Simulation summary

When a Ni dopant on an Al site in titanite-type CaAlSiO₄F (1 in 6) is calculated with HSE, the calculated gap between filled and empty levels is 2.870 eV, the net spin moment of the cell is 1 μB and the largest spin moment on one atom is 0.997 μB.

When a S dopant on an O site (5-fold site) in palmierite-type Ba₃Nb₂O₈ (3.12% S) is calculated with GGA-PBEsol, the calculated widest gap near the Fermi level is 4.038 eV and the calculated gap between filled and empty levels is 4.038 eV.

We ran GGA-PBEsol on a Sb dopant on a Hf site in SrHfO₃ (space group R-3c) (1 in 6) and found that its substitution energy is 7.50 eV.

We ran MS-B86bl on a Cr₃Pd₂(110) slab (space group I4/mmm) (3.9 Å film) and found that its density of states within about 0.2 eV of the Fermi level is 1.023 states/eV per atom.

We ran r²SCAN on a neutral missing In atom (site 2 of 5) in La₂CuIn₇ (space group P4mm) (30-atom cell) and found that its density of states within about 0.4 eV of the Fermi level is 0.368 states/eV per atom.

When a Ge dopant on an O site (next to 1 Zr) in Ruddlesden-Popper Ba₂ZrO₄ (1 in 20) is calculated with r²SCAN (remark: doubtful), the largest spin moment on one atom is 0.892 μB.

When Rh substituting for Al in NiAs-type AlP (space group P63/mmc) (1 in 24) is calculated with GGA-PBEsol, the density of states within about 0.4 eV of the Fermi level is 0.183 states/eV per atom.

We ran r2SCAN+SOC on RbCuTe3 (space group C2/c) and found that its energy of formation is -0.44 eV/atom.